r2SCAN+rVV10 gives a surface N atom (bonded to 4 Ta, and to Si of the adsorbate; 0.2 Å above the adsorbate-free surface's top heavy atom) beside intact adsorbed SiH(NMe2)3 on clean cubic TaN(100) in a distorted geometry (areal coverage of 0.65 per square nanometer) (remark: the thin slab distorts; the surface is metastable, as it has a lower form) a shortest N–Ta bond length of 2.14 Å, a d_max(N–Ta) of 2.35 Å and a r(N_surf–Si_ads) of 1.79 Å.